DFT results

formula	symmetry	functional	remark	average DOS within approximately ±0.2 eV of the Fermi level [states/eV per atom]
Sn3C2Ge	P3m1	DFT-PBEsol	doubtful: the k-mesh, or the interpolation on it, may be too coarse	0.240